DFT results

| compound | case | method | remark | transport cross section at 100 eV [Å²] | transport cross section at 300 eV [Å²] | transport cross section at 1000 eV [Å²] | transport cross section at 3000 eV [Å²] |
|---|---|---|---|---|---|---|---|
| isolated Lu⁰–Hg⁰ atom pair | lowest electronic state found, classical scattering by the repulsive part of the potential, by centre-of-mass energy | scalar-relativistic PBE0 | not checked against measurements | 5.60 | 3.67 | 2.19 | 1.29 |
| isolated Os⁰–Ir⁰ atom pair | lowest electronic state found, classical scattering by the repulsive part of the potential, by centre-of-mass energy | scalar-relativistic PBE0 | not checked against measurements | 5.18 | 3.61 | 2.21 | 1.31 |